Relaxed structures from a DFT study of a Ga vacancy near the interface of SiO2 on the polar faces of Al0.25Ga0.75N

They can include metastable forms and reference structures, such as a clean host or a free molecule. Learned potentials proposed many of the starting structures, and made any amorphous part.

A periodic cell (Al40Ga117H12N150O146Si66, charge -2, net moment 1 μB), relaxed in HSE06:
531
Lattice="11.0371 11.4701 0 -11.9201 11.4701 0 0.8757 -0.6175 24.9292" pbc="T T T"
N 2.29 8.839 0.436
N 1.852 20.305 0.448
N -2.993 7.181 0.48
N -3.433 18.65 0.496
N -6.864 11.059 0.593
N 4.615 11.061 0.584
N -2.084 4.158 0.677
N 3.289 5.713 0.709
N 0.153 6.443 0.69
N -6.062 7.928 0.69
N 5.417 7.93 0.683
N -2.529 15.626 0.684
N -5.69 16.363 0.746
N 5.792 16.361 0.746
N 2.846 17.181 0.723
N -0.289 17.912 0.71
N 1.026 3.391 0.847
N -0.733 9.562 0.829
N -3.706 10.319 0.835
N 7.773 10.319 0.843
N -1.172 21.032 0.843
N -1.115 1.136 0.931
N -10.05 11.878 0.868
N 1.423 11.876 0.87
N -1.563 12.605 0.92
N -4.71 13.373 0.87
N 6.773 13.373 0.87
N 0.582 14.861 0.852
N -7.798 14.163 0.956
N 3.682 14.164 0.962
Ga -1.188 7.714 1.237
Ga -7.39 9.295 1.221
Ga 4.081 9.297 1.223
Ga -1.635 19.181 1.238
Ga -0.332 4.702 1.338
Ga -3.455 5.412 1.252
Ga 1.91 7.031 1.268
Ga -4.262 8.511 1.312
Ga 7.205 8.511 1.314
Al -10.434 10.06 1.285
Al 1.038 10.052 1.296
Ga -8.184 12.317 1.318
Ga 3.29 12.312 1.313
Ga -0.778 16.163 1.344
Ga -3.903 16.877 1.256
Ga 1.473 18.498 1.271
Ga -2.477 2.397 1.407
Ga 2.778 3.978 1.429
Al 5.006 6.175 1.379
Al -1.999 10.85 1.433
Al 9.476 10.855 1.433
Ga -5.133 11.552 1.357
Ga 6.339 11.553 1.355
Ga -2.922 13.86 1.409
Ga 2.334 15.438 1.435
Al 4.571 17.639 1.38
Al 0.584 1.656 1.46
Al 0.135 13.12 1.457
Ga -6.024 14.641 1.506
Ga 5.458 14.638 1.506
N -3.458 5.449 3.232
N 1.956 7.007 3.224
N -1.217 7.715 3.189
N -4.331 8.485 3.25
N -7.384 9.225 3.216
N 4.104 9.232 3.193
N 1.091 9.969 3.192
N -3.9 16.923 3.239
N -1.656 19.19 3.21
N 0.651 21.451 3.198
N 0.616 1.645 3.318
N -0.323 4.689 3.275
N 4.992 6.222 3.274
N 7.15 8.485 3.252
N -2.055 10.807 3.286
N 9.434 10.795 3.302
N -5.163 11.562 3.297
N 6.323 11.56 3.298
N -8.207 12.326 3.284
N 3.272 12.318 3.277
N 0.167 13.112 3.313
N -2.966 13.883 3.344
N 8.519 13.878 3.345
N -0.766 16.16 3.284
N 4.552 17.686 3.275
N 1.52 18.48 3.253
N 2.795 4.002 3.356
N -6.027 14.681 3.412
N 5.453 14.673 3.412
N 2.351 15.465 3.364
Ga 1.484 11.755 3.84
Ga 1.017 3.446 3.942
Ga -2.097 4.216 3.92
Al 3.24 5.764 3.918
Ga 0.156 6.493 3.869
Ga -2.965 7.227 3.895
Al -6.062 7.987 3.862
Al 5.402 7.995 3.873
Al 2.377 8.751 3.934
Ga -0.709 9.504 3.92
Ga -3.822 10.277 3.918
Ga 7.646 10.274 3.911
Ga -6.917 11.022 3.915
Ga 4.557 11.009 3.912
Ga -9.982 11.8 3.872
Ga -1.617 12.588 3.919
Ga 9.87 12.597 3.919
Ga -7.815 14.132 3.946
Ga 3.665 14.113 3.946
Ga 0.572 14.898 3.945
Ga -2.547 15.681 3.925
Al 5.869 16.444 3.919
Al -5.619 16.453 3.923
Al 2.81 17.214 3.91
Ga -0.289 17.949 3.872
Ga -3.422 18.694 3.892
Al 1.933 20.226 3.878
Ga -1.151 20.972 3.855
Ga -4.727 13.346 3.966
Ga 6.756 13.342 3.966
N 2.545 8.617 5.741
N 1.537 12.049 5.745
N 3.224 5.721 5.812
N 0.178 6.446 5.829
N -2.993 7.22 5.835
N -6.085 8.021 5.768
N 5.457 8.022 5.774
N -0.86 9.495 5.77
N -10.001 11.81 5.815
N -1.642 12.597 5.847
N -5.609 16.446 5.814
N 5.863 16.434 5.81
N 2.777 17.221 5.809
N -0.266 17.925 5.842
N -3.395 18.714 5.839
N 1.947 20.205 5.802
N -1.158 20.984 5.799
N 0.979 3.443 5.869
N -2.05 4.212 5.862
N -3.919 10.321 5.86
N 7.621 10.311 5.863
N -6.914 11.009 5.876
N 4.604 11.004 5.871
N 9.862 12.584 5.85
N -4.757 13.317 5.898
N 6.739 13.309 5.898
N -7.823 14.112 5.882
N 3.663 14.118 5.882
N 0.53 14.93 5.872
N -2.499 15.69 5.868
Al -0.305 4.714 6.438
Al 1.93 7.029 6.388
Ga -1.173 7.78 6.412
Al 4.113 9.227 6.418
Al -7.348 9.251 6.435
Ga -2.06 10.761 6.406
Ga 9.419 10.786 6.433
Ga 8.528 13.873 6.445
Al -0.76 16.175 6.446
Al 1.475 18.447 6.413
Ga -1.627 19.214 6.445
Ga 0.6 21.501 6.435
Ga 0.597 1.63 6.453
Ga 2.766 3.961 6.451
Ga -3.415 5.463 6.504
Ga 4.985 6.262 6.487
Ga -4.308 8.509 6.472
Ga 7.176 8.505 6.49
Al -5.187 11.562 6.471
Al 6.317 11.552 6.473
Ga -8.241 12.313 6.469
Ga 3.291 12.29 6.492
Ga 0.102 13.113 6.475
Ga -2.968 13.87 6.451
Ga -6.046 14.666 6.483
Ga 5.444 14.656 6.484
Ga 2.322 15.42 6.451
Ga -3.861 16.938 6.511
Ga 4.559 17.715 6.492
N -0.31 4.673 8.323
N 1.915 6.964 8.311
N -7.318 9.229 8.349
N 4.179 9.234 8.347
N -2.103 10.797 8.347
N -0.763 16.148 8.329
N 1.474 18.429 8.316
N 0.627 1.584 8.394
N 2.797 3.922 8.388
N -1.239 7.744 8.364
N -4.368 8.482 8.442
N 9.421 10.775 8.367
N -5.199 11.589 8.365
N 6.306 11.581 8.367
N -8.272 12.359 8.429
N 3.224 12.364 8.425
N 0.168 13.077 8.399
N -2.971 13.867 8.371
N 8.52 13.859 8.363
N -6.077 14.705 8.438
N 5.408 14.698 8.438
N 2.352 15.389 8.388
N -1.66 19.243 8.389
N 0.605 21.56 8.399
N -3.466 5.435 8.456
N 5.044 6.25 8.489
N 7.13 8.484 8.453
N -3.904 16.919 8.464
N 4.604 17.713 8.488
Ga 0.109 6.482 8.913
Ga 2.371 8.772 8.856
N 1.035 10.119 8.868
Al 3.664 14.148 8.941
Al -7.821 14.156 8.935
Ga -0.343 17.939 8.923
Ga 1.926 20.23 8.889
Ga 1.017 3.403 9.011
Ga -2.075 4.173 8.999
Ga 3.253 5.701 9.019
Ga -0.781 9.53 8.95
Ga -3.858 10.289 8.973
Ga 7.639 10.285 8.986
Ga -6.939 11.037 9.005
Ga 4.544 11.027 9.015
Al -9.996 11.841 9.002
Al 1.49 11.893 9.02
Ga -1.642 12.572 8.961
Ga 9.849 12.579 8.953
Ga -4.738 13.383 9.013
Ga 6.753 13.377 9.011
Ga 0.566 14.876 9.029
Ga -2.529 15.64 9.015
Ga 2.824 17.151 9.021
Ga -1.171 21.008 9.043
Ga -2.983 7.235 9.079
Al -6.069 8.006 9.134
Al 5.409 8.014 9.14
Al -5.622 16.43 9.131
Al 5.867 16.419 9.13
Ga -3.424 18.712 9.097
N 0.146 6.498 10.843
N -7.846 14.185 10.78
N 3.634 14.192 10.781
N -0.304 17.97 10.843
N 1.896 20.162 10.826
N -2.055 4.111 10.911
N 2.387 8.682 10.895
N -3.845 10.302 10.893
N 7.678 10.297 10.901
N -1.645 12.596 10.869
N 9.846 12.594 10.856
N -2.506 15.581 10.931
N 0.984 3.317 10.953
N 3.189 5.722 11.015
N -2.982 7.228 11.022
N -0.808 9.543 10.985
Ga 1.041 10.061 10.964
N -6.982 11.013 11
N 4.521 11.028 10.991
N -9.971 11.849 10.952
N 1.518 11.945 10.987
N -4.689 13.382 10.959
N 6.808 13.385 10.959
N 0.527 14.809 10.972
N 2.748 17.197 11.008
N -3.391 18.711 11.037
N -1.127 21.05 11.037
N -6.159 8.076 11.127
N 5.359 8.076 11.123
N -5.619 16.402 11.097
N 5.859 16.397 11.094
Al 1.418 18.424 11.147
Al 1.866 6.974 11.183
Ga -8.171 12.445 11.398
Ga 3.316 12.444 11.45
Al 0.533 1.56 11.516
Ga -0.288 4.69 11.486
Ga -2.094 10.831 11.482
Ga 9.411 10.841 11.512
Ga -5.163 11.588 11.515
Ga 6.326 11.585 11.504
Al -2.926 13.84 11.542
Al 8.57 13.848 11.53
Ga -0.743 16.16 11.513
Ga 0.689 21.511 11.477
Ga 2.732 3.898 11.641
Al 0.083 13.037 11.559
Ga 5.37 14.547 11.574
Ga -6.11 14.555 11.586
Ga 2.292 15.358 11.641
Ga -3.327 5.408 11.656
Ga -1.179 7.753 11.705
Ga -4.276 8.543 11.654
Ga 7.21 8.545 11.668
Al -7.558 9.321 11.654
Al 3.955 9.331 11.708
Ga -3.776 16.882 11.668
Ga -1.605 19.213 11.72
Ga 4.96 6.234 11.787
Ga 4.522 17.687 11.784
O 4.689 13.497 13.045
O 0.262 1.007 13.147
O -8.746 9.64 13.116
O -6.772 13.527 13.066
H 2.785 3.741 13.163
O -0.089 5.101 13.237
H -0.98 7.803 13.226
O -0.253 12.529 13.184
O -2.685 13.62 13.245
O 8.878 13.624 13.223
H 2.346 15.259 13.168
O -0.549 16.67 13.242
H -1.372 19.349 13.234
O 3.153 9.633 13.263
O -5.028 11.355 13.282
O 6.498 11.373 13.271
O -2.777 5.235 13.374
O -3.934 8.912 13.421
O 7.579 8.928 13.432
O -3.229 16.755 13.389
O 4.988 6.102 13.622
O 9.124 11.063 13.638
O 4.536 17.552 13.619
O -2.425 11.069 13.731
Si -1.671 12.588 13.943
Si 9.878 12.578 13.909
Si -3.983 10.398 14.017
Si 7.553 10.425 13.995
Si -1.382 5.209 14.171
Si -1.837 16.745 14.19
Si -8.467 9.27 14.713
Si -6.66 13.749 14.673
Si 4.811 13.711 14.655
Si 3.223 9.194 14.816
O 2.884 19.173 14.79
O 3.263 7.595 14.901
O 5.994 14.836 14.851
O -5.537 14.932 14.859
Si 4.194 6.289 15.009
O -7.138 10.119 14.975
Si 3.743 17.815 14.993
O -1.283 3.982 15.224
O 3.09 5.114 15.222
O -1.354 6.516 15.166
O -8.156 14.078 15.206
O 3.344 14.163 15.173
O -1.704 15.509 15.221
O -1.834 18.051 15.19
O 4.63 9.794 15.29
O 2.608 16.676 15.255
O -0.839 1.441 15.458
O -4.552 10.427 15.546
O 5.17 12.407 15.522
O -1.322 12.959 15.481
O 7.113 10.569 15.551
O -6.19 12.504 15.579
O 1.195 3.179 15.694
O 0.759 14.685 15.676
Si 2.733 3.673 15.84
O -9.658 9.541 15.787
O 2.003 9.592 15.84
Si 2.293 15.194 15.825
O -3.665 5.533 15.943
Si -6.071 10.928 15.869
Si -0.376 2.921 15.997
Si 5.563 10.906 15.955
Si -0.814 14.429 15.99
O -4.126 17.035 15.966
Si -4.747 15.52 16.144
Si 6.741 15.491 16.131
O -6.348 6.512 16.342
Si -2.474 6.632 16.3
Si -2.949 18.136 16.336
O 5.143 6.446 16.358
O -2.769 8.233 16.534
O 8.632 8.252 16.604
O -0.485 9.643 16.641
O -1.041 21.161 16.722
O 7.754 14.422 16.801
O -3.7 14.454 16.752
Si 1.054 9.409 17.146
O 5.561 15.691 17.227
Si 0.507 20.875 17.16
Si -1.931 9.372 17.345
O -5.885 15.666 17.293
O 2.996 3.773 17.412
Si 9.441 9.392 17.439
O -6.524 10.586 17.375
O 2.567 15.245 17.398
O 5.267 10.713 17.514
O -0.791 3.019 17.572
O -2.814 10.712 17.624
O -1.221 14.534 17.569
Si 5.66 5.706 17.728
Si 5.214 17.2 17.691
O -1.946 6.157 17.756
O 8.545 10.705 17.788
O -2.398 17.644 17.779
O 1.145 7.958 17.923
O 0.623 19.423 17.924
Si -2.327 2.936 18.118
Si -2.766 14.418 18.084
O -10.007 10.545 18.211
O 1.48 10.56 18.232
O -4.498 6.254 18.519
O 6.978 6.251 18.559
Si 2.726 16.085 18.743
O 3.993 17.099 18.735
Si 3.164 4.607 18.76
O 4.433 5.617 18.762
O -1.527 8.906 18.847
Si -2.981 5.761 18.937
Si -6.48 11.018 18.926
O -2.944 13.033 18.872
O 1.43 17.031 18.942
O -2.035 20.363 18.919
O 1.875 5.557 18.981
Si -3.381 11.491 18.952
O 8.562 13.05 18.961
Si -3.424 17.224 18.96
O -2.811 4.152 19.09
Si 5.065 11.089 19.056
Si 8.086 11.526 19.134
O -7.374 12.36 19.142
O -3.254 15.612 19.084
O -4.954 11.415 19.183
O 4.101 12.392 19.171
Si 1.442 7.086 19.281
Si 0.972 18.544 19.268
O 6.537 11.527 19.511
Si -10.177 11.099 19.736
O 3.422 3.432 19.825
O -6.956 9.724 19.804
O 4.521 9.759 19.835
Si 1.292 11.11 19.753
O 2.969 14.924 19.826
O 2.141 1.18 19.934
O 2.672 7.831 20.015
O 1.693 12.662 19.963
O 2.204 19.3 19.986
Si -8.299 13.325 20.08
Si 3.166 13.349 20.104
Si -1.461 9.834 20.18
Si 10.031 9.821 20.246
O 11.263 10.847 20.18
O -0.237 10.874 20.182
O -2.508 6.494 20.288
O 0.16 6.9 20.283
O -2.764 10.763 20.261
O -2.946 17.942 20.321
O -0.284 18.328 20.292
O 8.762 10.785 20.406
Si -8.157 9.108 20.709
Si 3.322 9.125 20.733
O -9.261 10.283 20.781
O 2.195 10.28 20.799
Si -1.235 7.127 21.065
Si -1.666 18.572 21.089
O -1.373 8.719 21.323
O -1.759 20.163 21.37
O -7.573 13.362 21.514
O 3.894 13.391 21.538
O -6.132 11.216 22.107
O 5.316 11.223 22.128
O -7.829 8.648 22.236
O 3.659 8.671 22.259
O -1.359 6.471 22.573
Si -6.672 12.63 22.61
Si 4.792 12.643 22.628
O -1.787 17.921 22.599
O 5.359 4.198 23.219
O 1.57 7.315 23.233
O -5.334 8.635 23.173
O 6.17 8.634 23.159
O 4.919 15.676 23.229
O 1.13 18.775 23.247
O 0.001 4.285 23.277
O 2.765 4.712 23.329
O -0.435 15.741 23.293
O 2.32 16.176 23.346
O -1.266 1.926 23.372
O -2.699 4.1 23.374
O -4.074 6.263 23.395
O -5.483 13.413 23.383
O -1.717 13.393 23.373
O 5.992 13.418 23.392
O -3.14 15.571 23.383
O -4.506 17.731 23.399
O 1.548 0.865 23.504
O 4.693 6.61 23.536
O -2.745 8.338 23.547
Ga -5.459 10.372 23.543
Ga 6.013 10.367 23.544
O 1.1 12.348 23.509
O 8.752 8.333 23.56
Si 2.7 8.387 23.559
O -1.15 10.355 23.617
O 10.33 10.358 23.636
O -3.719 10.908 23.571
O 7.756 10.903 23.575
O 4.239 18.083 23.551
Si 2.269 19.844 23.553
Ga 1.2 5.574 23.678
Si -2.518 6.756 23.675
O -9.454 9.86 23.666
O 2.008 9.872 23.658
O -7.795 12.127 23.743
Ga -4.902 15.193 23.733
Ga 6.579 15.194 23.735
Ga 0.755 17.037 23.69
Si -2.954 18.22 23.689
Si -1.268 3.468 23.793
Si 4.212 5.08 23.842
Si -5.325 7.234 23.848
Si 6.16 7.236 23.841
O 3.669 12.147 23.76
Si -1.713 14.932 23.8
Ga -0.199 0.599 23.886
Ga -0.646 12.065 23.879
Si 3.768 16.548 23.854
Si -2.617 9.858 24.001
Si 8.86 9.857 24.008
Si -9.202 11.41 24.043
Si 2.265 11.415 24.047
H 0.095 9.042 24.74
H 1.932 2.756 24.754
H -3.874 12.726 24.776
H 7.606 12.726 24.776
H 1.487 14.224 24.759
H -0.35 20.512 24.754
H -6.828 13.584 24.874
H 4.652 13.589 24.881
